Simulation summary

| Crystal | Case | experiment | Method | Computed direct gap Eg,dir [eV] |
|---|---|---|---|---|
| gallium(III) arsenide (GaAs) | (110) facet, t_film = 12.1 Å | bulk GaAs (zincblende, F-43m): band gap 1.42 eV (298 K) | WC | 1.009 |